Compound; Space group; Case; Method; Remark; Atomic spin population (Voronoi partitioning) [electrons]
indium gallium zinc oxide (InGaZnO₄); #10; defect pair of substitutional Sn on the Ga site and an O interstitial (Sn_Ga–Oᵢ), Ga and Zn ordered in rows, charge 0, spin 1/2, about C1 symmetry, nucleus: Sn with 6 O at 2.00 to 2.21 Å, part of the defect, 3.9 Å from the atom with the most spin; DD-PBE0 on HSE06 geometries; this charge is never the stable one; 0.001
c-elemental silicon; -; interstitial Pt (Ptᵢ), charge +1, spin 1/2, about C2h symmetry, nucleus: Pt with 6 Si at 2.38 to 2.43 Å, part of the defect, 2.38 Å from the atom with the most spin; DD-PBE0 on HSE06 geometries; probably depends on the cell's size; 0.053
beta-trisilicon tetranitride; #176; substitutional Cr on the Si site (CrSi), charge -2, spin 2, about Cs symmetry, nucleus: Si with 4 N at 1.64 to 1.76 Å, 3.08 Å from the atom with the most spin, mean of 2 alike; PBEsol on HSE06 geometries; -; 0.026
bixbyite In2O3; Ia-3; Zn on In's site next to interstitial H, charge +1, spin 1/2, on the In site with 6 O at a mean 2.19 Å, about C1 symmetry, nucleus: In with 6 O at 2.13 to 2.29 Å, 4.79 Å from the atom with the most spin; r2SCAN on HSE06 geometries; -; 0.000